monoclinic ZrO2 (P21/c), Cl on O's site next to N on O's site, charge 0, on the O site with 3 Zr at 2.05 to 2.16 Å and the O site with 4 Zr at 2.15 to 2.27 Å, atom: Cl with 5 Zr at 2.44 to 3.29 Å and 9 O at 2.63 to 3.04 Å, part of the defect by PBEsol ΔSCF on r2SCAN geometries (remark: such values missed their lab check, which had only other elements) -> core-level Cl 2p binding-energy shift (relative to Cl on O's site at charge +1) -0.16 eV